Relaxed structures from a DFT study of an adlayer of NH2 on Ir(100)

They can include metastable forms and reference structures, such as a clean host or a free molecule. Learned potentials proposed many of the starting structures, and made any amorphous part.

A slab (H20Ir80N10), relaxed in rev-vdW-DF2 with the first 48 atoms held:
110
Lattice="10.9144 0 0 0 10.9144 0 0 0 25" pbc="T T F"
Ir 0 0 6
Ir 2.729 0 6
Ir 5.457 0 6
Ir 8.186 0 6
Ir 0 2.729 6
Ir 2.729 2.729 6
Ir 5.457 2.729 6
Ir 8.186 2.729 6
Ir 0 5.457 6
Ir 2.729 5.457 6
Ir 5.457 5.457 6
Ir 8.186 5.457 6
Ir 0 8.186 6
Ir 2.729 8.186 6
Ir 5.457 8.186 6
Ir 8.186 8.186 6
Ir 1.364 1.364 7.929
Ir 4.093 1.364 7.929
Ir 6.822 1.364 7.929
Ir 9.55 1.364 7.929
Ir 1.364 4.093 7.929
Ir 4.093 4.093 7.929
Ir 6.822 4.093 7.929
Ir 9.55 4.093 7.929
Ir 1.364 6.822 7.929
Ir 4.093 6.822 7.929
Ir 6.822 6.822 7.929
Ir 9.55 6.822 7.929
Ir 1.364 9.55 7.929
Ir 4.093 9.55 7.929
Ir 6.822 9.55 7.929
Ir 9.55 9.55 7.929
Ir 0 0 9.859
Ir 2.729 0 9.859
Ir 5.457 0 9.859
Ir 8.186 0 9.859
Ir 0 2.729 9.859
Ir 2.729 2.729 9.859
Ir 5.457 2.729 9.859
Ir 8.186 2.729 9.859
Ir 0 5.457 9.859
Ir 2.729 5.457 9.859
Ir 5.457 5.457 9.859
Ir 8.186 5.457 9.859
Ir 0 8.186 9.859
Ir 2.729 8.186 9.859
Ir 5.457 8.186 9.859
Ir 8.186 8.186 9.859
Ir 1.349 1.371 11.837
Ir 4.075 1.364 11.806
Ir 6.84 1.364 11.806
Ir 9.565 1.358 11.837
Ir 1.371 4.078 11.806
Ir 4.073 4.089 11.818
Ir 6.813 4.082 11.779
Ir 9.569 4.093 11.822
Ir 1.369 6.838 11.795
Ir 4.099 6.804 11.788
Ir 6.816 6.839 11.788
Ir 9.545 6.804 11.795
Ir 1.345 9.55 11.822
Ir 4.102 9.561 11.779
Ir 6.842 9.553 11.818
Ir 9.544 9.565 11.806
Ir 5.534 2.731 13.679
Ir 8.101 2.747 13.685
Ir 2.783 5.478 13.691
Ir 5.414 5.46 13.682
Ir 8.207 5.467 13.654
Ir 10.877 5.476 13.668
Ir 0.037 8.167 13.668
Ir 2.707 8.176 13.654
Ir 5.5 8.182 13.682
Ir 8.132 8.165 13.692
Ir 2.814 10.895 13.685
Ir 5.381 10.911 13.679
Ir 2.783 2.733 13.792
Ir 10.854 2.754 13.797
Ir 0.061 10.889 13.797
Ir 8.131 10.91 13.792
N 6.819 5.459 15.223
N 1.367 5.709 15.219
N 9.547 7.934 15.219
N 4.096 8.184 15.223
N 9.556 0.037 15.294
N 1.358 2.69 15.294
N 4.255 2.744 15.283
N 9.379 3.057 15.276
N 1.535 10.586 15.276
N 6.659 10.897 15.283
H 9.406 4.042 15.57
H 1.363 6.677 15.558
H 9.552 6.966 15.558
H 1.508 9.601 15.571
H 4.239 3.601 15.844
H 6.823 4.607 15.791
H 6.821 6.308 15.794
H 4.093 7.334 15.794
H 4.091 9.035 15.791
H 6.675 10.038 15.842
H 6.681 0.829 15.86
H 9.575 0.882 15.867
H 1.339 1.845 15.866
H 4.233 1.896 15.858
H 1.364 3.481 15.942
H 9.55 10.161 15.942
H 1.365 5.084 16.032
H 9.549 8.559 16.032
H 1.548 0.266 16.115
H 9.367 2.463 16.116

A slab (H20Ir80N10), relaxed in rev-vdW-DF2 with the first 48 atoms held:
110
Lattice="10.9144 0 0 0 10.9144 0 0 0 25" pbc="T T F"
Ir 0 0 6
Ir 2.729 0 6
Ir 5.457 0 6
Ir 8.186 0 6
Ir 0 2.729 6
Ir 2.729 2.729 6
Ir 5.457 2.729 6
Ir 8.186 2.729 6
Ir 0 5.457 6
Ir 2.729 5.457 6
Ir 5.457 5.457 6
Ir 8.186 5.457 6
Ir 0 8.186 6
Ir 2.729 8.186 6
Ir 5.457 8.186 6
Ir 8.186 8.186 6
Ir 1.364 1.364 7.929
Ir 4.093 1.364 7.929
Ir 6.822 1.364 7.929
Ir 9.55 1.364 7.929
Ir 1.364 4.093 7.929
Ir 4.093 4.093 7.929
Ir 6.822 4.093 7.929
Ir 9.55 4.093 7.929
Ir 1.364 6.822 7.929
Ir 4.093 6.822 7.929
Ir 6.822 6.822 7.929
Ir 9.55 6.822 7.929
Ir 1.364 9.55 7.929
Ir 4.093 9.55 7.929
Ir 6.822 9.55 7.929
Ir 9.55 9.55 7.929
Ir 0 0 9.859
Ir 2.729 0 9.859
Ir 5.457 0 9.859
Ir 8.186 0 9.859
Ir 0 2.729 9.859
Ir 2.729 2.729 9.859
Ir 5.457 2.729 9.859
Ir 8.186 2.729 9.859
Ir 0 5.457 9.859
Ir 2.729 5.457 9.859
Ir 5.457 5.457 9.859
Ir 8.186 5.457 9.859
Ir 0 8.186 9.859
Ir 2.729 8.186 9.859
Ir 5.457 8.186 9.859
Ir 8.186 8.186 9.859
Ir 1.363 1.36 11.843
Ir 4.083 1.359 11.819
Ir 6.837 1.363 11.813
Ir 9.551 1.372 11.805
Ir 1.37 4.076 11.797
Ir 4.074 4.09 11.82
Ir 6.814 4.082 11.782
Ir 9.572 4.09 11.83
Ir 1.366 6.84 11.795
Ir 4.091 6.811 11.8
Ir 6.815 6.836 11.79
Ir 9.55 6.803 11.807
Ir 9.537 9.549 11.79
Ir 1.358 9.552 11.818
Ir 4.098 9.572 11.804
Ir 6.838 9.552 11.822
Ir 0.035 10.886 13.637
Ir 5.41 -0.001 13.679
Ir 5.53 2.727 13.682
Ir 8.111 2.742 13.681
Ir 2.777 5.476 13.688
Ir 5.415 5.46 13.682
Ir 8.211 5.463 13.658
Ir 10.879 5.47 13.673
Ir 0.047 8.182 13.689
Ir 2.69 8.181 13.676
Ir 5.502 8.184 13.687
Ir 8.131 8.164 13.689
Ir 2.737 10.883 13.697
Ir 10.892 2.727 13.821
Ir 2.748 2.759 13.796
Ir 8.183 10.91 13.817
N 6.819 5.453 15.224
N 1.366 5.619 15.223
N 9.539 7.941 15.22
N 4.094 8.128 15.218
N 9.707 0.021 15.272
N 1.373 2.487 15.31
N 4.231 2.786 15.268
N 9.392 3.033 15.271
N 6.693 10.908 15.293
H 9.416 4.011 15.583
H 9.546 6.974 15.562
H 1.568 1.534 15.71
H 1.363 6.546 15.657
H 4.096 7.253 15.749
H 9.803 0.863 15.839
H 4.223 3.66 15.802
H 6.823 4.6 15.79
H 6.823 6.3 15.797
H 4.067 8.946 15.832
N 2.54 10.905 15.765
H 6.705 0.842 15.868
H 4.169 1.968 15.882
H 1.372 4.898 15.947
H 6.699 10.055 15.86
H 9.766 10.14 15.907
H 9.49 8.569 16.028
H 9.344 2.419 16.093
H 1.365 3.175 16.073
H 2.005 10.078 16.05
H 3.46 10.839 16.217

A slab (H20Ir80N10), relaxed in rev-vdW-DF2 with the first 48 atoms held:
110
Lattice="10.9144 0 0 0 10.9144 0 0 0 25" pbc="T T F"
Ir 0 0 6
Ir 2.729 0 6
Ir 5.457 0 6
Ir 8.186 0 6
Ir 0 2.729 6
Ir 2.729 2.729 6
Ir 5.457 2.729 6
Ir 8.186 2.729 6
Ir 0 5.457 6
Ir 2.729 5.457 6
Ir 5.457 5.457 6
Ir 8.186 5.457 6
Ir 0 8.186 6
Ir 2.729 8.186 6
Ir 5.457 8.186 6
Ir 8.186 8.186 6
Ir 1.364 1.364 7.929
Ir 4.093 1.364 7.929
Ir 6.822 1.364 7.929
Ir 9.55 1.364 7.929
Ir 1.364 4.093 7.929
Ir 4.093 4.093 7.929
Ir 6.822 4.093 7.929
Ir 9.55 4.093 7.929
Ir 1.364 6.822 7.929
Ir 4.093 6.822 7.929
Ir 6.822 6.822 7.929
Ir 9.55 6.822 7.929
Ir 1.364 9.55 7.929
Ir 4.093 9.55 7.929
Ir 6.822 9.55 7.929
Ir 9.55 9.55 7.929
Ir 0 0 9.859
Ir 2.729 0 9.859
Ir 5.457 0 9.859
Ir 8.186 0 9.859
Ir 0 2.729 9.859
Ir 2.729 2.729 9.859
Ir 5.457 2.729 9.859
Ir 8.186 2.729 9.859
Ir 0 5.457 9.859
Ir 2.729 5.457 9.859
Ir 5.457 5.457 9.859
Ir 8.186 5.457 9.859
Ir 0 8.186 9.859
Ir 2.729 8.186 9.859
Ir 5.457 8.186 9.859
Ir 8.186 8.186 9.859
Ir 1.389 1.375 11.81
Ir 4.093 1.356 11.814
Ir 6.797 1.375 11.811
Ir 9.55 1.361 11.787
Ir 1.34 4.082 11.81
Ir 4.093 4.096 11.787
Ir 6.846 4.082 11.81
Ir 9.55 4.102 11.814
Ir 1.34 6.833 11.811
Ir 4.093 6.818 11.787
Ir 6.846 6.832 11.811
Ir 9.55 6.813 11.815
Ir 1.389 9.54 11.81
Ir 6.797 9.539 11.81
Ir 4.093 9.559 11.814
Ir 9.55 9.554 11.787
Ir 8.255 0 13.648
Ir 10.846 0 13.648
Ir 2.797 5.457 13.648
Ir 5.389 5.457 13.648
Ir 0.044 2.71 13.696
Ir 2.684 2.748 13.697
Ir 5.502 2.748 13.697
Ir 8.141 2.709 13.697
Ir 0.045 8.206 13.697
Ir 2.684 8.167 13.697
Ir 5.502 8.167 13.697
Ir 8.141 8.205 13.697
Ir 2.678 0 13.782
Ir 5.508 0 13.783
Ir 0.05 5.458 13.783
Ir 8.136 5.457 13.783
N 9.55 2.457 15.233
N 4.092 3.001 15.233
N 4.093 7.916 15.233
N 9.55 8.458 15.234
N 1.202 0.003 15.267
N 4.092 0 15.283
N 6.984 0 15.267
N 1.527 5.458 15.267
N 6.659 5.458 15.267
N 9.551 5.457 15.284
H 9.55 1.484 15.557
H 4.092 3.975 15.556
H 4.094 6.942 15.556
H 9.55 9.432 15.556
H 1.218 0.858 15.832
H 6.966 0.854 15.833
H 1.512 4.605 15.835
H 6.676 4.605 15.835
H 1.512 6.312 15.833
H 6.674 6.313 15.833
H 1.22 10.065 15.836
H 6.966 10.061 15.834
H 4.094 0.819 15.891
H 9.551 4.641 15.895
H 9.549 6.276 15.892
H 4.091 10.098 15.894
H 4.09 2.395 16.061
H 9.55 3.066 16.058
H 9.551 7.852 16.061
H 4.095 8.523 16.059

A slab (H20Ir80N10), relaxed in rev-vdW-DF2 with the first 48 atoms held:
110
Lattice="10.9144 0 0 0 10.9144 0 0 0 25" pbc="T T F"
Ir 0 0 6
Ir 2.729 0 6
Ir 5.457 0 6
Ir 8.186 0 6
Ir 0 2.729 6
Ir 2.729 2.729 6
Ir 5.457 2.729 6
Ir 8.186 2.729 6
Ir 0 5.457 6
Ir 2.729 5.457 6
Ir 5.457 5.457 6
Ir 8.186 5.457 6
Ir 0 8.186 6
Ir 2.729 8.186 6
Ir 5.457 8.186 6
Ir 8.186 8.186 6
Ir 1.364 1.364 7.929
Ir 4.093 1.364 7.929
Ir 6.822 1.364 7.929
Ir 9.55 1.364 7.929
Ir 1.364 4.093 7.929
Ir 4.093 4.093 7.929
Ir 6.822 4.093 7.929
Ir 9.55 4.093 7.929
Ir 1.364 6.822 7.929
Ir 4.093 6.822 7.929
Ir 6.822 6.822 7.929
Ir 9.55 6.822 7.929
Ir 1.364 9.55 7.929
Ir 4.093 9.55 7.929
Ir 6.822 9.55 7.929
Ir 9.55 9.55 7.929
Ir 0 0 9.859
Ir 2.729 0 9.859
Ir 5.457 0 9.859
Ir 8.186 0 9.859
Ir 0 2.729 9.859
Ir 2.729 2.729 9.859
Ir 5.457 2.729 9.859
Ir 8.186 2.729 9.859
Ir 0 5.457 9.859
Ir 2.729 5.457 9.859
Ir 5.457 5.457 9.859
Ir 8.186 5.457 9.859
Ir 0 8.186 9.859
Ir 2.729 8.186 9.859
Ir 5.457 8.186 9.859
Ir 8.186 8.186 9.859
Ir 1.364 1.342 11.802
Ir 9.556 1.346 11.829
Ir 4.098 1.388 11.793
Ir 6.805 1.365 11.832
Ir 1.352 4.101 11.798
Ir 4.084 4.123 11.83
Ir 6.833 4.103 11.823
Ir 9.546 4.062 11.8
Ir 1.365 6.799 11.802
Ir 4.088 6.803 11.829
Ir 6.838 6.822 11.832
Ir 9.545 6.845 11.793
Ir 4.098 9.519 11.8
Ir 1.377 9.558 11.798
Ir 6.81 9.56 11.823
Ir 9.559 9.58 11.83
Ir 2.744 2.704 13.642
Ir 10.899 8.161 13.642
Ir 5.467 0.003 13.685
Ir 5.434 2.695 13.682
Ir 10.885 2.742 13.685
Ir 8.191 2.779 13.685
Ir 0.017 5.453 13.659
Ir 2.701 5.455 13.713
Ir 8.177 5.46 13.685
Ir 2.758 8.199 13.685
Ir 5.452 8.236 13.685
Ir 8.209 8.152 13.681
Ir 0.028 10.912 13.713
Ir 2.712 10.91 13.658
Ir 8.166 0.008 13.807
Ir 5.478 5.465 13.806
N 4.064 0.011 15.242
N 1.391 2.7 15.214
N 9.579 5.469 15.242
N 1.337 8.156 15.213
N 8.08 1.494 15.289
N 5.35 3.988 15.283
N 5.567 6.951 15.289
N 8.294 9.445 15.283
H 4.071 0.864 15.808
H 7.185 1.487 15.786
H 1.376 1.837 15.762
H 1.528 3.512 15.822
H 4.456 4.075 15.792
H 9.572 4.624 15.819
N 2.662 5.33 15.782
H 9.573 6.322 15.807
H 6.465 6.943 15.782
H 1.35 7.292 15.76
H 1.195 8.968 15.822
H 9.188 9.529 15.792
H 4.072 10.08 15.818
N 0.076 10.785 15.782
H 8.861 1.507 15.95
H 6.158 3.992 15.912
H 7.486 9.448 15.912
H 4.789 6.963 15.952
H 1.691 5.397 16.114
H 1.048 10.858 16.11
H 10.507 0.662 16.221
H 3.139 6.128 16.217

A slab (H24Ir80N12), relaxed in rev-vdW-DF2 with the first 48 atoms held:
116
Lattice="10.9144 0 0 0 10.9144 0 0 0 25" pbc="T T F"
Ir 0 0 6
Ir 2.729 0 6
Ir 5.457 0 6
Ir 8.186 0 6
Ir 0 2.729 6
Ir 2.729 2.729 6
Ir 5.457 2.729 6
Ir 8.186 2.729 6
Ir 0 5.457 6
Ir 2.729 5.457 6
Ir 5.457 5.457 6
Ir 8.186 5.457 6
Ir 0 8.186 6
Ir 2.729 8.186 6
Ir 5.457 8.186 6
Ir 8.186 8.186 6
Ir 1.364 1.364 7.929
Ir 4.093 1.364 7.929
Ir 6.822 1.364 7.929
Ir 9.55 1.364 7.929
Ir 1.364 4.093 7.929
Ir 4.093 4.093 7.929
Ir 6.822 4.093 7.929
Ir 9.55 4.093 7.929
Ir 1.364 6.822 7.929
Ir 4.093 6.822 7.929
Ir 6.822 6.822 7.929
Ir 9.55 6.822 7.929
Ir 1.364 9.55 7.929
Ir 4.093 9.55 7.929
Ir 6.822 9.55 7.929
Ir 9.55 9.55 7.929
Ir 0 0 9.859
Ir 2.729 0 9.859
Ir 5.457 0 9.859
Ir 8.186 0 9.859
Ir 0 2.729 9.859
Ir 2.729 2.729 9.859
Ir 5.457 2.729 9.859
Ir 8.186 2.729 9.859
Ir 0 5.457 9.859
Ir 2.729 5.457 9.859
Ir 5.457 5.457 9.859
Ir 8.186 5.457 9.859
Ir 0 8.186 9.859
Ir 2.729 8.186 9.859
Ir 5.457 8.186 9.859
Ir 8.186 8.186 9.859
Ir 1.39 1.359 11.79
Ir 4.115 1.373 11.814
Ir 6.799 1.357 11.814
Ir 9.525 1.371 11.791
Ir 1.387 4.102 11.815
Ir 4.07 4.085 11.814
Ir 6.797 4.1 11.791
Ir 9.575 4.087 11.79
Ir 1.342 6.814 11.814
Ir 4.067 6.829 11.791
Ir 6.847 6.816 11.79
Ir 9.573 6.83 11.814
Ir 4.118 9.544 11.79
Ir 9.527 9.543 11.814
Ir 1.34 9.557 11.791
Ir 6.844 9.559 11.814
Ir 0.065 0.009 13.649
Ir 10.85 2.723 13.649
Ir 5.522 5.466 13.649
Ir 5.392 8.18 13.649
Ir 8.249 2.737 13.651
Ir 8.122 5.452 13.65
Ir 2.792 8.194 13.651
Ir 2.665 10.909 13.651
Ir 8.246 0.02 13.787
Ir 2.669 2.711 13.785
Ir 5.515 2.748 13.786
Ir 10.857 5.44 13.785
Ir 2.789 5.477 13.787
Ir 0.057 8.205 13.786
Ir 8.126 8.168 13.786
Ir 5.4 10.897 13.784
N 6.822 0.007 15.287
N 9.717 0.293 15.268
N 1.199 2.445 15.267
N 4.091 2.732 15.287
N 6.984 3.026 15.268
N 9.389 5.168 15.266
N 1.365 5.464 15.287
N 4.26 5.749 15.268
N 6.655 7.902 15.267
N 9.548 8.19 15.287
N 1.526 8.483 15.267
N 3.932 10.624 15.266
H 9.691 1.271 15.582
H 1.225 1.47 15.591
H 6.956 4.007 15.574
H 9.416 4.191 15.583
H 4.234 6.726 15.584
H 6.681 6.927 15.591
H 1.498 9.464 15.574
H 3.96 9.647 15.581
H 6.799 0.83 15.892
H 4.109 1.917 15.903
H 4.065 3.553 15.894
H 1.386 4.651 15.905
H 1.344 6.287 15.892
H 9.567 7.376 15.904
H 9.523 9.013 15.893
H 6.844 10.108 15.905
H 3.934 0.323 16.091
H 6.987 2.421 16.099
H 1.19 3.065 16.086
H 4.273 5.137 16.094
H 9.39 5.783 16.09
H 1.526 7.879 16.099
H 6.645 8.522 16.087
H 9.73 10.596 16.095

A slab (H24Ir80N12), relaxed in rev-vdW-DF2 with the first 48 atoms held:
116
Lattice="10.9144 0 0 0 10.9144 0 0 0 25" pbc="T T F"
Ir 0 0 6
Ir 2.729 0 6
Ir 5.457 0 6
Ir 8.186 0 6
Ir 0 2.729 6
Ir 2.729 2.729 6
Ir 5.457 2.729 6
Ir 8.186 2.729 6
Ir 0 5.457 6
Ir 2.729 5.457 6
Ir 5.457 5.457 6
Ir 8.186 5.457 6
Ir 0 8.186 6
Ir 2.729 8.186 6
Ir 5.457 8.186 6
Ir 8.186 8.186 6
Ir 1.364 1.364 7.929
Ir 4.093 1.364 7.929
Ir 6.822 1.364 7.929
Ir 9.55 1.364 7.929
Ir 1.364 4.093 7.929
Ir 4.093 4.093 7.929
Ir 6.822 4.093 7.929
Ir 9.55 4.093 7.929
Ir 1.364 6.822 7.929
Ir 4.093 6.822 7.929
Ir 6.822 6.822 7.929
Ir 9.55 6.822 7.929
Ir 1.364 9.55 7.929
Ir 4.093 9.55 7.929
Ir 6.822 9.55 7.929
Ir 9.55 9.55 7.929
Ir 0 0 9.859
Ir 2.729 0 9.859
Ir 5.457 0 9.859
Ir 8.186 0 9.859
Ir 0 2.729 9.859
Ir 2.729 2.729 9.859
Ir 5.457 2.729 9.859
Ir 8.186 2.729 9.859
Ir 0 5.457 9.859
Ir 2.729 5.457 9.859
Ir 5.457 5.457 9.859
Ir 8.186 5.457 9.859
Ir 0 8.186 9.859
Ir 2.729 8.186 9.859
Ir 5.457 8.186 9.859
Ir 8.186 8.186 9.859
Ir 6.828 1.331 11.818
Ir 1.357 1.397 11.797
Ir 4.088 1.369 11.817
Ir 9.539 1.351 11.814
Ir 1.368 4.093 11.813
Ir 4.074 4.087 11.812
Ir 6.825 4.107 11.808
Ir 9.538 4.104 11.819
Ir 1.379 6.822 11.8
Ir 4.103 6.831 11.801
Ir 6.817 6.813 11.845
Ir 9.54 6.804 11.807
Ir 1.369 9.543 11.775
Ir 6.828 9.55 11.843
Ir 4.119 9.572 11.822
Ir 9.542 9.551 11.807
Ir 2.736 0.002 13.649
Ir 5.426 2.742 13.622
Ir 5.424 0.023 13.714
Ir 10.911 0.009 13.654
Ir 0.029 2.736 13.675
Ir 2.72 2.713 13.703
Ir 5.478 5.443 13.665
Ir 8.184 5.442 13.719
Ir 10.885 5.46 13.662
Ir 0.079 8.194 13.664
Ir 2.656 8.205 13.664
Ir 8.229 10.898 13.716
Ir 8.165 2.684 13.773
Ir 2.718 5.495 13.789
Ir 5.442 8.186 13.818
Ir 8.234 8.152 13.755
N 6.676 2.712 15.232
N 9.701 8.216 15.241
N 1.365 10.861 15.227
N 9.629 2.796 15.252
N 4.196 5.269 15.263
N 1.247 5.513 15.278
N 6.878 8.217 15.291
N 3.933 8.347 15.26
H 3.987 4.343 15.694
H 3.959 9.272 15.701
N 5.401 0.208 15.77
H 1.399 0.766 15.841
H 6.488 1.846 15.772
N 2.853 2.801 15.764
H 6.775 3.539 15.829
H 9.441 3.673 15.767
N 8.184 5.285 15.782
H 1.251 6.384 15.818
H 9.697 7.387 15.839
H 7.1 9.078 15.823
H 9.537 9.067 15.795
H 1.355 9.985 15.758
N 8.306 10.76 15.763
H 9.594 1.987 15.878
H 1.314 4.693 15.888
H 6.926 7.389 15.894
H 4.237 5.977 16.003
H 3.889 7.629 15.987
H 9.201 0.164 16.148
H 4.465 0.459 16.105
H 3.488 2.094 16.145
H 7.557 0.391 16.206
H 1.941 2.664 16.215
H 7.273 5.515 16.194
H 8.88 5.86 16.264
H 5.654 10.254 16.254

A slab (H24Ir80N12), relaxed in rev-vdW-DF2 with the first 48 atoms held:
116
Lattice="10.9144 0 0 0 10.9144 0 0 0 25" pbc="T T F"
Ir 0 0 6
Ir 2.729 0 6
Ir 5.457 0 6
Ir 8.186 0 6
Ir 0 2.729 6
Ir 2.729 2.729 6
Ir 5.457 2.729 6
Ir 8.186 2.729 6
Ir 0 5.457 6
Ir 2.729 5.457 6
Ir 5.457 5.457 6
Ir 8.186 5.457 6
Ir 0 8.186 6
Ir 2.729 8.186 6
Ir 5.457 8.186 6
Ir 8.186 8.186 6
Ir 1.364 1.364 7.929
Ir 4.093 1.364 7.929
Ir 6.822 1.364 7.929
Ir 9.55 1.364 7.929
Ir 1.364 4.093 7.929
Ir 4.093 4.093 7.929
Ir 6.822 4.093 7.929
Ir 9.55 4.093 7.929
Ir 1.364 6.822 7.929
Ir 4.093 6.822 7.929
Ir 6.822 6.822 7.929
Ir 9.55 6.822 7.929
Ir 1.364 9.55 7.929
Ir 4.093 9.55 7.929
Ir 6.822 9.55 7.929
Ir 9.55 9.55 7.929
Ir 0 0 9.859
Ir 2.729 0 9.859
Ir 5.457 0 9.859
Ir 8.186 0 9.859
Ir 0 2.729 9.859
Ir 2.729 2.729 9.859
Ir 5.457 2.729 9.859
Ir 8.186 2.729 9.859
Ir 0 5.457 9.859
Ir 2.729 5.457 9.859
Ir 5.457 5.457 9.859
Ir 8.186 5.457 9.859
Ir 0 8.186 9.859
Ir 2.729 8.186 9.859
Ir 5.457 8.186 9.859
Ir 8.186 8.186 9.859
Ir 1.364 1.378 11.764
Ir 4.093 1.377 11.846
Ir 6.822 1.378 11.764
Ir 9.55 1.377 11.846
Ir 1.364 4.081 11.846
Ir 4.093 4.08 11.764
Ir 6.822 4.081 11.846
Ir 9.55 4.08 11.764
Ir 1.364 6.834 11.846
Ir 4.093 6.835 11.765
Ir 6.822 6.834 11.846
Ir 9.55 6.835 11.765
Ir 1.364 9.537 11.765
Ir 4.093 9.538 11.846
Ir 6.822 9.537 11.765
Ir 9.55 9.538 11.846
Ir 2.749 0 13.645
Ir 5.437 0 13.645
Ir 8.206 0 13.645
Ir 10.894 0 13.645
Ir 0.02 5.457 13.645
Ir 2.708 5.457 13.645
Ir 5.477 5.457 13.645
Ir 8.166 5.457 13.645
Ir 0 2.729 13.805
Ir 2.729 2.729 13.805
Ir 5.457 2.729 13.805
Ir 8.186 2.729 13.805
Ir 0 8.186 13.805
Ir 2.729 8.186 13.805
Ir 5.457 8.186 13.805
Ir 8.186 8.186 13.805
N 4.093 5.459 15.221
N 9.55 5.459 15.221
N 1.365 10.912 15.221
N 6.822 10.912 15.221
N 4.093 2.326 15.301
N 9.55 2.326 15.301
N 1.365 3.131 15.301
N 6.822 3.131 15.301
N 1.364 7.779 15.3
N 6.822 7.779 15.3
N 4.093 8.592 15.3
N 9.55 8.592 15.3
H 4.093 1.33 15.565
H 9.55 1.33 15.565
H 1.365 4.127 15.565
H 6.822 4.126 15.566
H 1.365 6.783 15.562
H 6.822 6.783 15.562
H 4.092 9.589 15.562
H 9.549 9.588 15.562
H 1.365 0.82 15.827
H 6.822 0.82 15.827
H 4.093 4.636 15.826
H 9.55 4.636 15.826
H 4.093 6.285 15.821
H 9.55 6.285 15.822
H 1.365 10.086 15.82
H 6.822 10.086 15.82
H 1.365 2.538 16.143
H 6.822 2.538 16.143
H 4.093 2.919 16.143
H 9.55 2.918 16.143
H 4.093 8.003 16.145
H 9.55 8.002 16.145
H 1.365 8.368 16.145
H 6.822 8.368 16.145

A slab (H24Ir80N12), relaxed in rev-vdW-DF2 with the first 48 atoms held:
116
Lattice="10.9144 0 0 0 10.9144 0 0 0 25" pbc="T T F"
Ir 0 0 6
Ir 2.729 0 6
Ir 5.457 0 6
Ir 8.186 0 6
Ir 0 2.729 6
Ir 2.729 2.729 6
Ir 5.457 2.729 6
Ir 8.186 2.729 6
Ir 0 5.457 6
Ir 2.729 5.457 6
Ir 5.457 5.457 6
Ir 8.186 5.457 6
Ir 0 8.186 6
Ir 2.729 8.186 6
Ir 5.457 8.186 6
Ir 8.186 8.186 6
Ir 1.364 1.364 7.929
Ir 4.093 1.364 7.929
Ir 6.822 1.364 7.929
Ir 9.55 1.364 7.929
Ir 1.364 4.093 7.929
Ir 4.093 4.093 7.929
Ir 6.822 4.093 7.929
Ir 9.55 4.093 7.929
Ir 1.364 6.822 7.929
Ir 4.093 6.822 7.929
Ir 6.822 6.822 7.929
Ir 9.55 6.822 7.929
Ir 1.364 9.55 7.929
Ir 4.093 9.55 7.929
Ir 6.822 9.55 7.929
Ir 9.55 9.55 7.929
Ir 0 0 9.859
Ir 2.729 0 9.859
Ir 5.457 0 9.859
Ir 8.186 0 9.859
Ir 0 2.729 9.859
Ir 2.729 2.729 9.859
Ir 5.457 2.729 9.859
Ir 8.186 2.729 9.859
Ir 0 5.457 9.859
Ir 2.729 5.457 9.859
Ir 5.457 5.457 9.859
Ir 8.186 5.457 9.859
Ir 0 8.186 9.859
Ir 2.729 8.186 9.859
Ir 5.457 8.186 9.859
Ir 8.186 8.186 9.859
Ir 1.387 1.36 11.79
Ir 4.116 1.374 11.817
Ir 6.798 1.355 11.805
Ir 9.522 1.369 11.794
Ir 1.386 4.096 11.812
Ir 4.076 4.09 11.828
Ir 6.799 4.101 11.79
Ir 9.571 4.085 11.799
Ir 1.348 6.812 11.82
Ir 4.076 6.84 11.82
Ir 6.837 6.82 11.793
Ir 9.582 6.812 11.799
Ir 4.114 9.535 11.808
Ir 6.834 9.548 11.821
Ir 1.343 9.554 11.796
Ir 9.544 9.557 11.78
Ir 0.051 0.004 13.642
Ir 8.159 8.167 13.621
Ir 2.659 10.907 13.644
Ir 8.248 2.731 13.652
Ir 10.845 2.719 13.65
Ir 5.543 5.472 13.671
Ir 8.112 5.466 13.671
Ir 2.768 8.196 13.661
Ir 5.475 8.169 13.686
Ir 5.426 0.003 13.792
Ir 2.664 2.711 13.786
Ir 5.519 2.746 13.781
Ir 10.856 5.436 13.785
Ir 2.77 5.478 13.781
Ir 0.01 8.206 13.812
Ir 8.215 10.909 13.804
N 4.241 5.68 15.249
N 3.93 10.644 15.246
N 9.706 0.273 15.261
N 1.194 2.438 15.268
N 4.094 2.707 15.279
N 6.985 2.921 15.272
N 9.392 5.165 15.268
N 1.358 5.468 15.291
N 9.4 8.184 15.262
N 1.495 8.484 15.283
N 6.82 10.711 15.293
H 9.682 1.246 15.591
H 1.221 1.462 15.587
H 9.414 4.185 15.576
H 4.249 6.638 15.61
H 1.476 9.464 15.59
H 3.948 9.67 15.559
H 6.962 3.861 15.683
H 6.658 9.749 15.705
N 5.83 8.202 15.759
H 4.134 1.875 15.867
H 4.07 3.504 15.917
H 1.389 4.656 15.911
H 1.332 6.294 15.89
H 9.367 7.365 15.868
H 9.29 9.003 15.86
H 6.823 0.5 16.042
H 6.974 2.214 16.013
H 6.366 7.362 16.004
H 3.906 0.327 16.082
H 1.184 3.055 16.09
H 4.248 5.043 16.053
H 9.43 5.772 16.096
H 1.508 7.883 16.117
H 9.75 10.558 16.072
H 4.988 8.197 16.351
